| Compound | Space group | System | Method | Remark | Result | experiment |
|---|---|---|---|---|---|---|
| rutile SnO<sub>2</sub>(001) slab | - | thickness t = 4.8 Å | PBEsol | - | mean nearest-neighbour (NN) spacing 1.973 Å; vertical distance between the film's topmost and bottommost nuclei 3.406 Å; min. internuclear distance 1.959 Å | - |
| omega-Zr(0001) slab | P6/mmm | thickness t = 5.2 Å | r2SCAN | - | surface energy γ 2.3 J/m2 | Zr (α (hcp), P63/mmc): mean surface energy 1.9 J/m² |
| chalcopyrite CuGaSe<sub>2</sub> | I-42d | - | HSE06+D3(BJ) | - | theoretical VBM–CBM gap 1.4 eV | band gap 1.68 eV (bulk) |
| TaMo<sub>5</sub>(010) slab | Cmmm | thickness t = 13.5 Å | PW91 | doubtful | mean density of states in a window of roughly ±0.2 eV centred on E<sub>F</sub> 0.736 states/eV per atom | - |
| Ge<sub>5</sub>STe<sub>4</sub> | Cm | neutral point defect v<sub>Te</sub> (site 3 of 4), 30 atoms/cell | WC | - | theoretical E<sub>LUMO</sub> − E<sub>HOMO</sub> 0.227 eV | - |
| MnFeCoNi<sub>5</sub> | P4/mmm | neutral point defect v<sub>Ni</sub> (next to 2 Co, 2 Fe, 2 Mn and 6 Ni), 32 atoms per supercell, pure elements as reference | PBEsol | - | formation enthalpy 2.1 eV | - |
| Ba<sub>2</sub>LaNbO<sub>6</sub>(010) slab | C2/m | thickness t = 6.1 Å | PBEsol | - | electron affinity χ 2.3 eV | - |
| Ti<sub>2</sub>NbTa<sub>2</sub>C<sub>5</sub> | R3m | - | PBEsol | - | mean density of states in a window of roughly ±0.4 eV centred on E<sub>F</sub> 0.306 states/eV per atom | - |